Computed values

At the rev-vdW-DF2 level, a parallel bilayer of Bi2Se3 sliding from AbCaB CaBcA to AbCaB AbCaB stacking (sites lettered from the bottom, anions in capitals) (remark: not checked against measurements) shows a lattice constant (fixed at the lone layer's) of 4.141 Å.
At the r2SCAN+rVV10 level, 4-layer GaS with AbbA CaaC AbbA BaaB stacking (bottom-up stacking notation, uppercase anions) shows a lattice constant (fixed at the lone layer's) of 3.576 Å.
According to r2SCAN+rVV10, bilayer α-In2Se3-type Al2Se3 with neither fourfold side at the interface, sliding from AbBcA BaCcB to AbBcA CbAaC stacking (bottom-up stacking notation, uppercase anions) (remark: not checked against measurements) has a lattice constant (fixed at the lone layer's) of 3.748 Å, a magnitude of the electrostatic potential step across a lone α-In2Se3-type Al2Se3 layer on this lattice of 1.949 V, a change in the electrostatic potential step (vacuum above minus below) of -33.1 mV, a switchable 2D polarization (half the magnitude of the change in the vertical dipole per area) of 0.147 pC/m, an interlayer binding energy of 15.60 meV/Å² and a peak interlayer shear stress of 262 MPa.
According to LDA, a bilayer of BiTeBr (Te-Bi-Br from the bottom) sliding from AbC AcB to AbC BaC stacking (bottom-up stacking notation, uppercase anions) (remark: not checked against measurements) has a lattice constant (fixed at the lone layer's) of 4.211 Å, a change in the electrostatic potential step (vacuum above minus below) of -19.8 mV, a switchable 2D polarization (half the magnitude of the change in the vertical dipole per area) of 0.088 pC/m, a sliding barrier (out of AbC BaC stacking) of 26.41 meV per unit cell, a sliding barrier per area (out of AbC BaC stacking) of 1.720 meV/Å² and a sliding barrier (out of AbC AcB stacking) of 18.59 meV per unit cell.
At the rev-vdW-DF2 level, anti-aligned bilayer CdI2 under interlayer sliding (initial stacking AbC AcB, final stacking AbC BaC) (bottom-up stacking notation, uppercase anions) (remark: not checked against measurements) shows a lattice constant (fixed at the lone layer's) of 4.244 Å, a change in the electrostatic potential step (vacuum above minus below) of -16.2 mV, a switchable 2D polarization (half the magnitude of the change in the vertical dipole per area) of 0.072 pC/m, a 2D elastic constant C11 of one layer of 27.4 N/m and a 2D elastic constant C12 of one layer of 9.0 N/m.
At the LDA level, a SnSSe (Se-Sn-S from the bottom) on SnSe2 bilayer sliding from AbC AcB to AbC BaC stacking (sites labeled bottom to top, uppercase for anions and lowercase for cations, strained to the same lattice parameter) (remark: not checked against measurements) shows a lattice constant of 3.732 Å, a change in the electrostatic potential step (vacuum above minus below) of -54.7 mV, a switchable 2D polarization (half the magnitude of the change in the vertical dipole per area) of 0.242 pC/m, a sliding barrier (out of AbC AcB stacking) of 33.77 meV per unit cell, a sliding barrier per area (out of AbC AcB stacking) of 2.799 meV/Å² and a sliding barrier (out of AbC BaC stacking) of 23.78 meV per unit cell.
At the r2SCAN+rVV10 level, an α-In2Se3-type monolayer of Ga2S2Se (S-Ga-Se-Ga-S from the bottom) (relaxed from a polar start, fourfold metal below and sixfold above) shows a lattice constant of 3.642 Å.
At the rev-vdW-DF2 level, a 5-layer stack of MoSe2 in AbA BcB AbA CaC AbA stacking (sites lettered from the bottom, anions in capitals) (remark: not checked against measurements) shows a lattice constant (fixed at the lone layer's) of 3.294 Å, an electrostatic potential step (vacuum above minus below) of 0.1 mV and an out-of-plane 2D polarization (positive upward) of 0.001 pC/m.